Compound  Symmetry  System  Functional  Remark  Result
WMo7N8  P-6m2  +0.8% biaxial strain in the (0001) plane  DFT-PBE  -  lattice parameter a 2.882 Å; lattice parameter c 22.73 Å; crystal density 9.826 g cm⁻³; average nearest-neighbor distance ⟨d_NN⟩ 2.167 Å; shortest W–neighbor distance in the first coordination shell 2.144 Å; maximum first-shell bond length around tungsten 2.144 Å
ordered PbZrS0.5Se2.5  Amm2, orthorhombic  -  DFT-PBE  doubtful: the gap is so narrow that the bands may be inverted  direction-averaged hole mass m_h (harmonic mean) 0.740 m₀